Computed values

β-Si3N4(0001) slab with 6.0 NH2 and 6.0 NH surface sites per nm², reaction N-H* + SiH2(NEt2)2 → N-SiH(NEt2)2* + H2 (first ligand exchange), 1.50 nm² cell by r2SCAN+rVV10 (remark: charges from the smooth valence density) → net Bader charge of the reacting N at the TS -1.90 e, net Bader charge of the reacting Si at the TS 2.97 e